Q: What does PET-OMat-S (machine-learned potential) give for ZrPdNiAl in P-6m2, No. 187?
A: The ΔHf is -0.7 eV per atom.